Computed values

According to HSE06 hybrid DFT, the (110) surface of Zr4AuAg in P4/mmm (4.6 Å film) has a workfunction of 4.01 eV. At the r2SCAN0 level, GaSc2YN4 in R3m, rhombohedral shows a calculated widest band gap in the vicinity of the Fermi level of 2.192 eV and a calculated HOMO-LUMO gap of 2.192 eV. At the r2SCAN meta-GGA level, a neutral C interstitial in Y3Co2Al9 in Immm (28-atom cell) shows a largest host-atom relaxation distance of 0.644 angstrom. At the DFT (PBEsol) level, InYSe2 in R3m, rhombohedral shows a Voigt–Reuss–Hill shear modulus of 21.14 GPa, a VRH-averaged elastic modulus E of 54.19 GPa, a C11 of 66.31 GPa, a C12 of 23.93 GPa, a C13 of 27.93 GPa and a C33 of 83.05 GPa. At the r2SCAN meta-GGA level, a substitutional As impurity at the Se site (AsSe) (site 2 of 4) in Zn5CdS2Se4 in P1, triclinic (substitution level 1/8) (remark: doubtful: it includes the strain energy of another functional's geometry) shows a ΔE_sub of 2.08 eV. At the r2SCAN meta-GGA level, a (100)-oriented surface of Cu2Au3Pd3 in Immm, orthorhombic (5.9 Å thin film) shows a density of states N(E) averaged over approximately EF ± 0.2 eV of 0.540 states/eV per atom. At the HISS level, a (010)-oriented surface of AlGaSc2N4 in C2/m, monoclinic (6.1 Å thin film) shows an ionisation energy of 4.93 eV. At the DFT-LDA level, Ni2CuAl4 in C2/m shows a density of states N(E) averaged over approximately EF ± 0.4 eV of 0.310 states/eV per atom. According to SCAN, Ag2BaSiSe2Te2 in Fmm2, orthorhombic has a calculated min. direct gap of 0.968 eV. At the DFT-LDA level, a (100)-oriented surface of SnTe5 in P2/m, monoclinic (16.4 Å thin film) shows a density of states N(E) averaged over approximately EF ± 0.2 eV of 0.756 states/eV per atom. At the r2SCAN meta-GGA level, a (001)-oriented surface of CuCo8 in I4/mmm, tetragonal (7.0 Å thin film) shows an average distance from each atom to its closest neighbor of 2.434 angstrom, a slab thickness between the outermost nuclei of 5.391 angstrom and a min. internuclear distance of 2.423 angstrom. According to rVV10, a sheet of ZnSbI in Cmcm (1 layer) has an electron affinity (EA) of 4.43 eV. At the AM05 level, a substitutional Re impurity at the Si site (ReSi) in cubic perovskite SrSiO3 (substitution level 1/8) shows a net μ_spin per cell of 3 Bohr magnetons and a maximum atom-resolved spin moment of 1.912 Bohr magnetons. According to DFT (PBEsol), a (11-20)-oriented surface of AlCoIr2 in P3m1, trigonal (8.1 Å thin film) has a surface formation energy of 2.61 J m-2. According to PBEsol+DMFT, a substitutional Sn impurity at the As site (SnAs) in MnBa2As2O8 in P-1, triclinic (substitution level 1/4) has a max. long-lived d moment (PM state) of 4.830 Bohr magnetons and a maximum instantaneous local moment of a d shell of 4.847 Bohr magnetons. At the DFT (PBEsol) level, PdPt5Ge2Si in Amm2, orthorhombic shows an average volume per atom of 14.8 Å³/atom. At the SevenNet-0 (machine-learned potential) level, a neutral vacant Ni site (VNi) (site 4 of 4) in Ni4MoTiSi9 in Cm, monoclinic (45-atom supercell, elemental reference states) shows a defect formation energy of 1.61 eV. According to r2SCAN meta-GGA, a substitutional Se impurity at the P site (SeP) (site 1 of 2) in Ir2YLaP2O2 in P4mm, tetragonal (substitution level 1/8) has a ΔE_sub of 0.98 eV. At the HSE06 hybrid DFT level, a neutral P vacancy (site 1 of 4) in Nb8As3P5 in Amm2 (32-atom cell, from the pure elements) (remark: doubtful: it includes the strain energy of another functional's geometry) shows a defect formation energy of 4.74 eV. According to rVV10, a two-dimensional structure of Pt2TiHfSe8 in C2, monoclinic (layer count 2) has an energy of cleavage of 0.42 J m-2. According to HSE06 hybrid DFT, AgTi4C3 in P63/mmc, hexagonal has an E_form of -0.82 eV atom⁻¹. According to r2SCAN meta-GGA, a neutral Bi vacancy in Bi2Pd in Pa-3 (24-atom cell) has a density of states N(E) averaged over approximately EF ± 0.4 eV of 0.493 states/eV per atom. At the PBEsol+SOC level, a (101)-oriented surface of Cu4U2As5 in I4/mmm, tetragonal (3.9 Å thin film) (remark: doubtful) shows a surface formation energy of 1.19 J m-2. According to DFT (PBEsol), the neutral O self-interstitial (O_i) in NbBiSr2O6 in R3, rhombohedral (30-atom supercell, elemental reference states) has a defect formation energy of 0.39 eV. At the r2SCAN meta-GGA level, a substitutional Cu impurity at the Mg site (CuMg) in Mg2SrN2 in P4mm, tetragonal (Cu doping level: 25%) shows a net μ_spin per cell of 1 Bohr magnetons and a maximum atom-resolved spin moment of 0.360 Bohr magnetons. At the HSE06 hybrid DFT level, a (010)-oriented surface of Ba6NO3F2 in C2/m, monoclinic (17.6 Å thin film) shows a density of states N(E) averaged over approximately EF ± 0.2 eV of 0.245 states/eV per atom. According to HSE06 hybrid DFT, a (100) slab of Nb2HfSi2 (~10 Å thick, indexed on the ordered crystal's axes, outermost Nb replaced by Ta) has a workfunction of 4.33 eV. According to DFT (PBEsol), AgInHfS4 in Imma has a calculated widest band gap in the vicinity of the Fermi level of 0.534 eV and a calculated HOMO-LUMO gap of 0.534 eV. At the HSE06 hybrid DFT level, a (100)-oriented surface of GaBaSbF in P4/nmm, tetragonal (9.6 Å thin film) shows an ionisation energy of 3.59 eV. According to rVV10, a substitutional Sb impurity at the Te site (SbTe) in SnTe2 in C2/m, monoclinic (substitution level 1/16) has a density of states N(E) averaged over approximately EF ± 0.4 eV of 0.632 states/eV per atom. At the r2SCAN meta-GGA level, a (001)-oriented surface of AgSr4 in I4/m, tetragonal (4.0 Å thin film) shows a workfunction of 2.66 eV. According to vdW-DF-cx, a substitutional O impurity at the N site (ON) (site 1 of 2) in CaSiN2 in Pna21, orthorhombic (substitution level 1/16) (remark: doubtful: it includes the strain energy of another functional's geometry) has a ΔE_sub of -0.66 eV.